DFT results

Crystal; Symmetry; System; Method; Remark; CBM effective mass [m₀]; experiment
Bi₂Ca₄O; I4/mmm; +3.6% [001]/[100] shear strain; HLE16; -; 0.30; -
Cd5Be3S7Te; Cm; -1% uniaxial strain along [010]; DFT (r2SCAN); -; 0.22; -
Pb₄MgS₃Se₂; R3m; -; hybrid DFT (HSE06); -; 0.88; -
IrCoTa₂Si₂; P-4m2; -; mBJ; doubtful; 0.26; -
Ga₂CdZnCu₂S₆; P1; -; hybrid DFT (HSE06); -; 0.19; -
Al₂YLaO₆; Imm2; +1.6% uniaxial deformation along [100], cell otherwise fixed; DFT (r2SCAN); -; 0.77; -
hexagonal GaP; -; +2.25% [1-100]/[11-20] shear strain; SCAN; doubtful; 0.33; unstrained GaP (zincblende, F-43m): electron mass 0.35 m_e (X minimum)
C16H10ZnN4S4; C2; -; rVV10; doubtful; 3.34; -
PS₃F; Pc; -; SOGGA11; -; 2.17; -
CdRb₂CsF₅; Immm; (100) plane strained biaxially by -2.25%; DFT (r2SCAN); -; 0.50; -
Bi2Se3; P31c; -1% biaxial strain in the (10-10) plane; DFT (r2SCAN); -; 0.24; unstrained Bi2Se3 (trigonal, R-3m): electron mass 0.15 m_e (density-of-states)
B₄P₃As; I-42m; -; GLLB-SC; doubtful; 0.30; -
Pb₂ZnMgP₄O₁₆; C2/m; using the MgZnSn₂P₄O₁₆ cell parameters; DFT (PBEsol); -; 0.54; -
WO₃; Pm-3m; pressurized to 10 GPa; MS-B86bl; doubtful; 0.24; WO3 (P21/c) at ambient pressure: electron mass 0.9 m_e (298 K, approximate value)
C₃H₃BrN₂O₃; P2₁/m; -; DFT-LDA; -; 4.58; -
Hf2Sn3S4Se6; P3m1; -0.75% biaxial strain in the (0001) plane; DFT-LDA; doubtful: the gap is so narrow that the bands may be inverted; 0.48; -
Ag₃KRb₂Sb₂; R-3m; (10-10) plane strained biaxially by +2%; DFT (PBEsol); -; 0.31; -
TiSi₄C₅; R3m; -; GFN1-xTB (tight binding); -; 1.42; -
ruthenocene (C₁₀H₁₀Ru); -; +4.5% [100]/[001] shear strain; rVV10; doubtful: the cell isn't fully relaxed; 1.32; -
Cd₃HgS₃Te; P3m1; -; TASK; -; 0.15; -
NbNa₃Se₂Te₂; Fmm2; -; r2SCAN+rVV10+SOC; -; 1.00; -
CsO2I; C2/c; -; AM05; doubtful; 1.77; -
C₅H₁₀N₂Te₂; C2/c; -; HSE06+D3(BJ); doubtful; 1.78; -
Li₂GeBr₄; I4/mmm; -; DFT (PBEsol); -; 0.16; -